Calculated properties

Zr3Ti2TaN6 (space group C2/m), (010) surface, 4.7 Å film / HISS / theoretical energy gap 0.00 eV